Calculated properties

Formula & Symmetry & System & Functional & Remark & Result \\
\hline
Mn2PtAl3 & P4/mmm, #123 & - & PBEsol & - & density of states within about 0.4 eV of the Fermi level 0.679 states/eV per atom; spin polarisation near the Fermi level -58.06 %; largest spin moment on one atom 1.506 μB \\
Rb2CuF5 & P4/mmm, #123 & neutral F vacancy (V_F) (5-fold site), 32 atoms per supercell & r²SCAN & - & net spin moment of the cell 1 μB; largest spin moment on one atom 1.156 μB \\
YAg2Al & Fm-3m, #225 & (110) surface, 9.5 Å thick film & LDA & - & work function 3.40 eV \\
chalcopyrite AgAlTe2 & - & Cd substitutional on Al (Cd_Al), 1 in every 8 substituted & mBEEF & doubtful: it includes the strain energy of another functional's geometry & substitution energy 1.04 eV \\
Ag5Cu2 & R-3m, #166 & (11-20) surface, 7.0 Å thick film & AM05 & doubtful: it includes the strain energy of another functional's geometry & surface energy 1.31 J/m² \\
SbTe & P-3m1, #164 & Pd substitutional on Sb (Pd_Sb) (site 2 of 3), 1 in every 24 substituted & SevenNet-l3i5+D3(BJ) (machine-learned potential) & - & substitution energy -0.35 eV \\
Sc2O2ClBr & Pmm2, #25 & - & SevenNet-0+D3(BJ) (machine-learned potential) & - & volume 19.0 Å³ per atom \\
ZnO & Pbca & (001) surface, 8.4 Å film & PBEsol & - & surface energy 1.13 J/m² \\
MgPd3Cu2 & P-3m1 & (10-10) surface, 3.7 Å film & LDA & doubtful: the k-mesh, or the interpolation on it, may be too coarse & work function 4.84 eV \\
W3SnS7Se & P3m1, #156 & Bi substitutional on S (Bi_S) (site 7 of 7), 1 in every 21 substituted & rev-vdW-DF2 & - & density of states within about 0.4 eV of the Fermi level 0.219 states/eV per atom \\
Mg3Rh3Bi & R-3m, #166 & - & r²SCAN+rVV10 & - & density of states within about 0.4 eV of the Fermi level 0.416 states/eV per atom \\
MgIn2P2 & P6_3/mmc, #194 & - & LDA & - & calculated band gap 0.00 eV \\
La3Rh2C2N3 & I4/mmm & neutral La vacancy (6-fold site), 50-atom cell, from the pure elements & PBEsol & - & defect formation energy 3.96 eV \\
AlTaC2 & P3m1, #156 & Ge substitutional on Al (Ge_Al), 1 in every 9 substituted & MACE-MPA-0 (machine-learned potential) & doubtful & substitution energy 1.57 eV \\
Ti6CON & P42nm & - & r²SCAN & doubtful: the cell and its end members may not have kept one structure & energy of mixing from Ti6C2N and Ti6O2N in the P42/mnm structure -25.49 meV/atom \\
Ta4AuC3 & P63/mmc & In substituting for Au, 16.7% In & r²SCAN & - & lattice constant a 3.135 Å; lattice constant c 24.44 Å; mean distance from the doped site to its 12 nearest neighbours 3.059 Å; change in volume per atom 0.586 % \\
GeClBr & Pmn21 & Au substituting for Ge, 1 in 8 & HSE06 & doubtful & net spin moment of the cell 0.000 μB; largest spin moment on one atom 0.000 μB \\
CrIr2Zn & P4/mmm, #123 & - & HSE03 & - & density of states within about 0.4 eV of the Fermi level 0.531 states/eV per atom \\
HfWRuC & P-6m2, #187 & neutral C vacancy (V_C), 32 atoms per supercell & MGGAC & - & density of states within about 0.4 eV of the Fermi level 0.575 states/eV per atom \\
WB2 & R-3m, #166 & (11-20) surface, 6.0 Å thick film & PBEsol & - & work function 4.90 eV \\
LaZnSi & P6_3/mmc, #194 & - & MS1 & - & density of states within about 0.4 eV of the Fermi level 0.577 states/eV per atom \\
YSc2InN4 & P2/m & neutral N vacancy (next to 2 In, 3 Sc and 1 Y), 32-atom cell & PBEsol & doubtful & net spin moment of the cell 0.012 μB; largest spin moment on one atom 0.001 μB \\
SnSi7GeC & Cm, #8 & - & HSE06 & - & density of states within about 0.4 eV of the Fermi level 0.062 states/eV per atom; energy of mixing from SnSi8C and SnGe8C in the Cm structure -6.964 meV/atom \\
Ag2Hg7P8Br6 & C2/m & - & PBEsol & - & calculated widest gap near the Fermi level 0.723 eV; calculated gap between filled and empty levels 0.723 eV \\
YPtCuGa2 & P4/nmm, #129 & Sc substitutional on Y (Sc_Y), 1 in every 6 substituted & PBEsol & doubtful: it relaxed to a cell whose proportions differ from the given one's by over 8% & substitution energy 0.73 eV \\
Zr2Fe8SiGe3 & Amm2, #38 & - & rMS-RPBEl & doubtful: it includes the strain energy of another functional's geometry & energy of formation -0.33 eV per atom \\
Sc2Se2Te & Immm, #71 & (100) surface, 5.9 Å thick film & r²SCAN & - & ionization potential 4.88 eV \\
RbPt2Se3 & R-3m & - & HSE06 & - & hole mass (harmonic mean over directions) 0.977 m_e \\
ZrCoPt2 & P4/mmm, #123 & neutral Co vacancy (V_Co), relative to the pure elements, supercell of 32 atoms & PBEsol & - & defect formation energy 1.09 eV \\
Sc8Se6TeS5 & P2/m, #10 & - & rev-vdW-DF2 & - & volume 23.3 Å³ per atom \\
Mg2C3 & Pnnm & (001) surface, 5.6 Å film & r²SCAN & - & surface energy 1.17 J/m² \\
Y5Ge2O12 & C2/m, #12 & S substitutional on O (S_O) (site 3 of 4), 1 in every 24 substituted & PBEsol & - & lattice constant a 12.30 Å; lattice constant b 5.722 Å; lattice constant c 7.231 Å; change in volume per atom 2.252 % \\